DFT results

r2SCAN meta-GGA gives RhAl (CsCl prototype), Σ5 (310)[001] symmetric tilt GB, Ti on Al site (solute on the Al site 1.9 Å away from the interface plane, boundary area of 0.84 nm² per solute atom) (remark: not checked against measurements) a solute segregation energy, referenced to a substitutional site in bulk RhAl (negative values favour segregation) of -0.39 eV.